First-principles data

compound; space group; system; method; result; measured
α-BaCu2Se2; -; +1.2% (001) biaxial strain; PBEsol; "orientationally averaged effective hole mass (harmonic average) 0.277 m_0; strain energy 2.096 meV/atom; mean in-plane normal stress in the tension-positive convention 1.341 GPa"; -
Hf3Zr3PdSb2; No. 189; (0001)-plane biaxial strain: +4.5%, cell clamped out of plane; OFR2; "electronic density of states near the Fermi level (within about 0.2 eV) 0.564 states/eV per atom; strain energy 75.35 meV/atom; mean in-plane normal stress in the tension-positive convention 11.57 GPa"; -
C8H7NO2; No. 4; 1 GPa; G0W0+BSE; "binding energy E_bind of the lowest momentum-direct exciton 2.282 eV; first bright exciton energy EX 3.668 eV"; -
FeNi9Cu2; No. 123; -; PBEsol; mean atomic volume 11 A^3/atom; -
C2H6Se6; No. 14; uniaxial ε_[010] = -1.5%, ε⊥ = 0; HSE06+D3; me* 1.66 m_0; -
cubic SrVO3; -; -; rSCAN; "electronic density of states near the Fermi level (within about 0.2 eV) 0.300 states/eV per atom; electron spin polarization in an energy window around EF 83.22 %"; -
Ca6W2N6O; No. 148; 3 GPa; AM05; me* 1.37 m_0; -
Cu2CdO4; No. 88; -; PBEsol; computed Eg 0.3 eV; -
tetragonal molybdenum monoboride; -; 2 GPa; HSE06; computed Eg 0.0 eV; MoB (α, I41/amd) at ambient pressure: band gap 0 eV (metallic, no gap)
CaLa2Se3; P-3m1; -; SCAN; electronic density of states near the Fermi level (within about 0.2 eV) 0.398 states/eV per atom; -
SrCa2YTe4; No. 10; -; BEEF-vdW; ΔEf -1.6 eV per atom; -
RbAsH4; No. 5; -; AFQMC; cohesive energy per atom 2.171 eV per atom; -